{"formula": "Hf₂ZrCN₂(010) slab", "sg": "Immm, no. 71", "case": "film thickness 11.4 Å", "xc": "DFT-HSE06", "work function [eV]": 2.3}